DFT results

LAK on r²SCAN geometries gives an O atom (bonded to 1 In, 2 Ga and 1 Zn; 2.55 Å from the defect) at interstitial H (charge -1; as H on metal; nearest metals Ga at 1.6 Å, Zn at 2.1 Å, In at 2.8 Å, Zn at 3.0 Å and Zn at 3.2 Å) in amorphous In-Ga-Zn oxide (In:Ga:Zn = 1:2:1) (remark: such values missed their lab check; a learned potential made the glass; usually not the lowest form at this charge) a C_Q(¹⁷O) of 2.09 MHz.

r²SCAN with semicore states predicts that an O atom (bonded to 4 In at 2.15 to 2.28 Å) in a-In-Ga-O (cation ratio In:Ga = 3:1) (undefected host, quenched structure no. 6) (remark: such values missed their lab check; a learned potential made the glass) has a C_Q(¹⁷O) of 2.98 MHz.

LAK on r²SCAN geometries predicts that an O atom (bonded to 2 In and 2 Zn at 1.91 to 2.34 Å) in a-In-Zn-O (cation ratio In:Zn = 5:1) (undefected host, quenched structure no. 5) (remark: such values missed their lab check; a learned potential made the glass) has a C_Q(¹⁷O) of 1.01 MHz.

LAK on r²SCAN geometries predicts that an O atom (bonded to 1 In and 2 Ga; to 2 In and 2 Ga without the defect; 2.75 Å from the defect) at interstitial H (charge +1; as a hydroxyl; nearest metals In at 2.4 Å, In at 2.4 Å, In at 3.0 Å, Ga at 3.1 Å and Ga at 3.1 Å) in a-In-Ga-O (cation ratio In:Ga = 2:1) (remark: such values missed their lab check; a learned potential made the glass) has a C_Q(¹⁷O) of 4.41 MHz.